{"compound": "NaMg₂PCl₂", "space_group": "P3̄m1", "method": "HSE06", "theoretical least direct gap [eV]": 3.50}
{"compound": "CrNbCl₂F₄", "space_group": "C2/c", "method": "r2SCAN+U", "theoretical least direct gap [eV]": 0.58}
{"compound": "Cs₄GeS₄", "space_group": "P4₂/nmc", "method": "PBE", "theoretical least direct gap [eV]": 2.39}
{"compound": "CrOF3", "space_group": "Cm", "method": "r2SCAN+U", "theoretical least direct gap [eV]": 0.39}
{"compound": "AgAuSe3", "space_group": "C2/c", "method": "HSE06", "theoretical least direct gap [eV]": 1.49}
{"compound": "AlSb₂S₄Br", "space_group": "C2/m", "method": "HSE06", "theoretical least direct gap [eV]": 2.07}
{"compound": "Ca₃Mn₂ZnP₄", "space_group": "P3m1", "method": "HSE06", "theoretical least direct gap [eV]": 0.81}
{"compound": "SrCuO₂I", "space_group": "Cmcm", "method": "HSE06", "theoretical least direct gap [eV]": 0.97, "density [g/cm³]": 4.81}
{"compound": "Rb₃GeTe₃", "space_group": "C2/m", "method": "PBE", "theoretical least direct gap [eV]": 1.24}
{"compound": "K₂WS₄", "space_group": "Pnma", "method": "HSEsol", "theoretical least direct gap [eV]": 2.57, "theoretical band gap with spin-orbit coupling [eV]": 2.56, "density [g/cm³]": 3.34, "energy above competing phases [meV/atom]": -12}
{"compound": "Pr3CBr5", "space_group": "P-1", "method": "HSE06", "remark": "4f levels left out", "theoretical least direct gap [eV]": 0.93}
{"compound": "BaLa₂ZnS₅", "space_group": "I4/mcm", "method": "HSE06", "theoretical least direct gap [eV]": 2.33}
{"compound": "K₂SeBr₆ (potassium hexabromoselenate(IV))", "space_group": "P4/mnc", "method": "HSE06", "theoretical least direct gap [eV]": 2.83}
{"compound": "TiAuGa", "space_group": "F4̄3m", "method": "r2SCANh", "theoretical least direct gap [eV]": 1.57, "density [g/cm³]": 9.51}
{"compound": "BaCaMo₂O₈", "space_group": "C2/c", "method": "HSE06", "theoretical least direct gap [eV]": 6.02, "density [g/cm³]": 3.62, "energy above competing phases [meV/atom]": 24}
{"compound": "ScSbO₄", "space_group": "I4̄m2", "method": "HSE06", "theoretical least direct gap [eV]": 5.06, "density [g/cm³]": 4.83, "energy above competing phases [meV/atom]": 32}